DFT results

* absorbed moisture (a single H2O, molecular or as two -OH groups) in InGaZnO4 quenched to the amorphous state at 270 K/ps, at a site beside a void where it rests at charge 0 as two hydroxyls, with O bonded to Zn at 2.12 Å, In at 2.20 Å, In at 2.26 Å, and O bonded to Zn at 1.92 Å, In at 2.10 Å: HSE06 (relaxed in HSE06) (remark: a learned potential made the glass; not checked against measurements, and a related check on crystals missed; one site in one model; includes a lasting rearrangement of the glass; the glass itself moved as HSE06 relaxed it) energy of the dissociated state (two OH groups) relative to the molecular state -0.99 eV